compound & symmetry & theory & mean vibrational wavenumber of the Ca sublattice [cm^-1] & mean vibrational wavenumber of the Zr sublattice [cm^-1] & mean vibrational wavenumber of the Se sublattice [cm^-1] \\
\hline
cubic Ca6Se8Zr & #225 & r2SCAN+rVV10 & 180 & 146 & 135 \\